We ran LAK on r2SCAN geometries on an In atom (bonded to 4 O and 1 H; to 5 O without the defect; 1.78 Å from the defect) at interstitial H (charge -1; as H on metal; nearest metals Zn at 1.7 Å, In at 1.8 Å, Ga at 2.5 Å, Zn at 3.3 Å and Zn at 3.3 Å) in a-InGaZnO4 model prepared by cooling at 270 K/ps (remark: such values missed their lab check, which had only other elements; a learned potential made the glass; usually not the lowest form at this charge; the sign means little, as η is near 1) and found that its ¹¹⁵In quadrupolar coupling constant C_Q is -174 MHz. When an In atom (bonded to 6 O; 3.95 Å from the defect) at an O vacancy holding one H (charge -1; as H on metal; the missing O was bonded to 2 In and 1 Ga; nearest metals Ga at 1.5 Å, In at 1.7 Å, In at 2.3 Å, Ga at 3.8 Å and In at 3.9 Å) in a-In–Ga–Zn–O with cation ratio In:Ga:Zn = 2:1:1 is calculated with LAK on r2SCAN geometries (remark: such values missed their lab check, which had only other elements; a learned potential made the glass; metals trap two of the electrons, and in HSE06 such forms are almost never as stable as charge +1), the ¹¹⁵In quadrupolar coupling constant C_Q is 107 MHz. We ran LAK on r2SCAN geometries on an In atom (with a share of the trapped electrons; neighbours O at 2.15, 2.19 and 2.26 Å; nearest metal In at 2.97 Å; 1.96 Å from the defect) at an O vacancy (charge 0; the missing O was bonded to 3 In and 1 Zn; nearest metals In at 2.0 Å, In at 2.4 Å, Zn at 2.6 Å, In at 2.8 Å and Zn at 3.4 Å) in indium zinc oxide (amorphous, 1 In per 1 Zn) (remark: such values missed their lab check, which had only other elements; a learned potential made the glass) and found that its ¹¹⁵In quadrupolar coupling constant C_Q is -312 MHz and its asymmetry parameter η of the electric field gradient tensor is 0.61. We ran r²SCAN on an In atom (bonded to 6 O at 2.08 to 2.37 Å) in a-In–Ga–Zn–O with cation ratio In:Ga:Zn = 3:1:2 (non-defective cell, melt-quench realization 2) (remark: such values missed their lab check, which had only other elements; a learned potential made the glass) and found that its ¹¹⁵In quadrupolar coupling constant C_Q is 177 MHz and its asymmetry parameter η of the electric field gradient tensor is 0.33. When an In atom (bonded to 5 O at 2.09 to 2.18 Å) in amorphous In-Ga-Zn oxide (In:Ga:Zn = 3:1:1) (defect-free, quenched sample 3) is calculated with LAK on r2SCAN geometries (remark: such values missed their lab check, which had only other elements; a learned potential made the glass), the ¹¹⁵In quadrupolar coupling constant C_Q is 138 MHz. When an In atom (bonded to 6 O at 2.11 to 2.42 Å) in a-In–Ga–Zn–O with cation ratio In:Ga:Zn = 4:2:3 (non-defective cell, melt-quench realization 4) is calculated with HSE06 on r2SCAN geometries (remark: such values missed their lab check, which had only other elements; a learned potential made the glass), the ¹¹⁵In quadrupolar coupling constant C_Q is 279 MHz. When an In atom (bonded to 4 O at 2.03 to 2.08 Å) in a-In–Ga–Zn–O with cation ratio In:Ga:Zn = 5:1:6 (non-defective cell, melt-quench realization 1) is calculated with r²SCAN (remark: such values missed their lab check, which had only other elements; a learned potential made the glass), the ¹¹⁵In quadrupolar coupling constant C_Q is 293 MHz and the asymmetry parameter η of the electric field gradient tensor is 0.74. When an In atom (neighbours O at 2.12, 2.15, 2.30, 2.31, 2.39 and 2.58 Å; H at 1.84 Å; nearest metal In at 3.14 Å; 1.84 Å from the defect) at interstitial H (charge -1; as H on metal; nearest metals In at 1.8 Å, In at 2.0 Å, In at 2.2 Å, In at 3.0 Å and In at 3.4 Å) in In2O3 in the amorphous phase is calculated with HSE06 on r2SCAN geometries (remark: such values missed their lab check, which had only other elements; a learned potential made the glass; usually not the lowest form at this charge; includes a lasting rearrangement of the glass; the sign means little, as η is near 1), the ¹¹⁵In quadrupolar coupling constant C_Q is 232 MHz and the asymmetry parameter η of the electric field gradient tensor is 0.94. We ran LAK on r2SCAN geometries on an In atom (bonded to 5 O at 2.07 to 2.22 Å) in a-In–Ga–Zn–O with cation ratio In:Ga:Zn = 1:2:1 (non-defective cell, melt-quench realization 1) (remark: such values missed their lab check, which had only other elements; a learned potential made the glass) and found that its ¹¹⁵In quadrupolar coupling constant C_Q is 154 MHz. When an In atom (neighbours O at 2.06, 2.15, 2.17, 2.37 and 2.44 Å; H at 1.81 Å; nearest metal Zn at 3.13 Å; 1.81 Å from the defect) at an O vacancy holding two H (charge 0; as two H on metals; the missing O was bonded to 4 In; nearest metals In at 2.1 Å, In at 2.2 Å, In at 2.7 Å, In at 3.0 Å and In at 3.5 Å) in indium zinc oxide (amorphous, 2 In per 1 Zn) is calculated with LAK on r2SCAN geometries (remark: such values missed their lab check, which had only other elements; a learned potential made the glass; the structure isn't a minimum in HSE06), the ¹¹⁵In quadrupolar coupling constant C_Q is 376 MHz and the asymmetry parameter η of the electric field gradient tensor is 0.82. When an In atom (bonded to 5 O; to 6 O without the defect; 2.55 Å from the defect) at an O vacancy holding one H (charge +1; as H on metal; the missing O was bonded to 1 In, 1 Ga and 2 Zn; nearest metals Ga at 1.8 Å, Zn at 2.0 Å, Zn at 2.4 Å, In at 2.6 Å and Zn at 3.5 Å) in a-In–Ga–Zn–O with cation ratio In:Ga:Zn = 2:1:3 is calculated with HSE06 on r2SCAN geometries (remark: such values missed their lab check, which had only other elements; a learned potential made the glass), the ¹¹⁵In quadrupolar coupling constant C_Q is 259 MHz. When an In atom (bonded to 6 O; 2.75 Å from the defect) at interstitial H (charge +1; as a hydroxyl; nearest metals In at 2.5 Å, In at 2.7 Å, Ga at 2.7 Å, In at 2.8 Å and In at 2.9 Å) in a-In–Ga–Zn–O with cation ratio In:Ga:Zn = 10:1:1 is calculated with LAK on r2SCAN geometries (remark: such values missed their lab check, which had only other elements; a learned potential made the glass; includes a lasting rearrangement of the glass), the ¹¹⁵In quadrupolar coupling constant C_Q is 185 MHz. When an In atom (bonded to 5 O at 2.06 to 2.34 Å) in a-In–Ga–Zn–O with cation ratio In:Ga:Zn = 1:1:2 (non-defective cell, melt-quench realization 5) is calculated with HSE06 on r2SCAN geometries (remark: such values missed their lab check, which had only other elements; a learned potential made the glass), the ¹¹⁵In quadrupolar coupling constant C_Q is -185 MHz. We ran r²SCAN on an In atom (bonded to 5 O at 2.05 to 2.27 Å) in a-In–Ga–Zn–O with cation ratio In:Ga:Zn = 2:1:2 (non-defective cell, melt-quench realization 4) (remark: such values missed their lab check, which had only other elements; a learned potential made the glass) and found that its ¹¹⁵In quadrupolar coupling constant C_Q is 251 MHz and its asymmetry parameter η of the electric field gradient tensor is 0.85. We ran HSE06 on r2SCAN geometries on an In atom (bonded to 5 O; 3.71 Å from the defect) at an O vacancy (charge +2; the missing O was bonded to 3 In and 1 Zn; nearest metals In at 2.3 Å, In at 2.4 Å, In at 2.4 Å, Zn at 2.7 Å and Ga at 3.6 Å) in a-In–Ga–Zn–O with cation ratio In:Ga:Zn = 4:1:1 (remark: such values missed their lab check, which had only other elements; a learned potential made the glass; includes a lasting rearrangement of the glass) and found that its ¹¹⁵In quadrupolar coupling constant C_Q is 213 MHz. When an In atom (with a share of the trapped electrons; neighbours O at 2.13, 2.25, 2.26 and 2.40 Å; nearest metal In at 2.89 Å; 1.94 Å from the defect) at an O vacancy holding one H (charge -1; as H on metal; the missing O was bonded to 3 In; nearest metals In at 1.9 Å, In at 2.0 Å, In at 2.4 Å, In at 2.7 Å and Zn at 4.0 Å) in amorphous In-Zn oxide (In:Zn = 5:1) is calculated with HSE06 on r2SCAN geometries (remark: such values missed their lab check, which had only other elements; a learned potential made the glass; the structure isn't a minimum in HSE06; it may ionize in a larger cell; metals trap two of the electrons, and in HSE06 such forms are almost never as stable as charge +1), the ¹¹⁵In quadrupolar coupling constant C_Q is -239 MHz and the asymmetry parameter η of the electric field gradient tensor is 0.78. When an In atom (bonded to 5 O; 3.26 Å from the defect) at interstitial H (charge -1; as H on metal; nearest metals Zn at 1.7 Å, Zn at 1.7 Å, Zn at 2.5 Å, Zn at 2.7 Å and Zn at 2.8 Å) in indium zinc oxide (amorphous, 1 In per 3 Zn) is calculated with r²SCAN (remark: such values missed their lab check, which had only other elements; a learned potential made the glass; usually not the lowest form at this charge), the ¹¹⁵In quadrupolar coupling constant C_Q is -262 MHz and the asymmetry parameter η of the electric field gradient tensor is 0.14. When an In atom (bonded to 5 O; 3.64 Å from the defect) at an O vacancy (charge 0; the missing O was bonded to 4 In; nearest metals In at 1.9 Å, In at 2.1 Å, In at 2.2 Å, Ga at 3.3 Å and In at 3.6 Å) in indium gallium oxide (amorphous, 1 In per 2 Ga) is calculated with HSE06 on r2SCAN geometries (remark: such values missed their lab check, which had only other elements; a learned potential made the glass), the ¹¹⁵In quadrupolar coupling constant C_Q is 120 MHz. When an In atom (bonded to 5 O at 2.07 to 2.19 Å) in a-In–Ga–Zn–O with cation ratio In:Ga:Zn = 1:3:2 (non-defective cell, melt-quench realization 1) is calculated with LAK on r2SCAN geometries (remark: such values missed their lab check, which had only other elements; a learned potential made the glass; the sign means little, as η is near 1), the ¹¹⁵In quadrupolar coupling constant C_Q is 217 MHz. When an In atom (bonded to 6 O; 3.54 Å from the defect) at an O vacancy (charge 0; the missing O was bonded to 1 In and 2 Ga; nearest metals Ga at 2.0 Å, In at 2.0 Å, Ga at 2.7 Å, Ga at 3.2 Å and In at 3.5 Å) in indium gallium oxide (amorphous, 3 In per 1 Ga) is calculated with LAK on r2SCAN geometries (remark: such values missed their lab check, which had only other elements; a learned potential made the glass), the ¹¹⁵In quadrupolar coupling constant C_Q is 184 MHz. When an In atom (bonded to 6 O; 3.66 Å from the defect) at interstitial H (charge -1; as H on metal; nearest metals Zn at 1.6 Å, Ga at 1.9 Å, Zn at 2.3 Å, Ga at 2.8 Å and Ga at 3.0 Å) in a-In–Ga–Zn–O with cation ratio In:Ga:Zn = 2:3:1 is calculated with LAK on r2SCAN geometries (remark: such values missed their lab check, which had only other elements; a learned potential made the glass; usually not the lowest form at this charge; the sign means little, as η is near 1), the ¹¹⁵In quadrupolar coupling constant C_Q is 220 MHz.